Simulation summary

The (112̄0) surface of hexagonal ordered Hf₀.₅Zr₀.₅ (#187) (t_film = 6.3 Å) was studied in GGA-PBE (remark: doubtful: it includes the strain energy of another functional's geometry), where its surface energy σ equals 1.78 J m-2.
Within r²SCAN, the (100) surface of tetragonal Y₂O₂Te (#139) (t_film = 5.8 Å) (remark: doubtful: it includes the strain energy of another functional's geometry) is found to have a surface energy σ of 1.45 J m-2.
Within GGA-PBE, the (112̄0) surface of hexagonal Li₃P (t_film = 8.5 Å) is found to have a surface energy σ of 0.69 J m-2.
Within PET-OMat-S (machine-learned potential), the (110) surface of zircon LuVO₄ (t_film = 4.9 Å) is found to have a surface energy σ of 0.72 J m-2.
Within GGA-PBE, the (112̄0) surface of rhombohedral MgSnCTe (#160) (t_film = 7.8 Å) is found to have a surface energy σ of 0.37 J m-2.
The (112̄0) surface of rhombohedral VWCN (#160) (t_film = 9.1 Å) was studied in r²SCAN (remark: doubtful: it includes the strain energy of another functional's geometry), where its surface energy σ equals 2.33 J m-2.
The (111) surface of cubic Li₃As (#221) (t_film = 11.4 Å) was studied in GGA-PBE (remark: doubtful: it includes the strain energy of another functional's geometry), where its surface energy σ equals 0.45 J m-2.
Within PET-OMat-S (machine-learned potential), the (010) surface of orthorhombic ScVSi₂ (#26) (t_film = 15.1 Å) is found to have a surface energy σ of 1.60 J m-2.
Within revPBE, the (110) surface of InSb (t_film = 9.4 Å) (remark: doubtful: it includes the strain energy of another functional's geometry) is found to have a surface energy σ of 0.28 J m-2.
Within PET-OMat-S (machine-learned potential), the (101̄0) surface of trigonal YSc₂N₃ (#164) (t_film = 5.7 Å) is found to have a surface energy σ of 2.65 J m-2.
The (100) surface of monoclinic TiNbGe₂Si₂ (#5) (t_film = 4.3 Å) was studied in GGA-PBEsol, where its surface energy σ equals 1.63 J m-2.
The (100) surface of tetragonal HfNi₂Si₂ (#139) (t_film = 7.5 Å) was studied in GGA-PBE, where its surface energy σ equals 2.23 J m-2.